According to r2SCAN meta-GGA, AlSiP3 (space group Pnma) has a bulk modulus K of 92 GPa.
At the HSEsol level, cesium vanadium tungsten oxide (CsVWO6) (space group No. 9) shows a calculated band gap of 4.08 eV.
At the vdW-DF-cx level, tungsten telluride (WTe5) (space group No. 63) shows a volume of 29.7 Å³ per atom.
At the r2SCAN meta-GGA level, NaSiB3 (space group No. 166) shows a bulk modulus K of 112 GPa.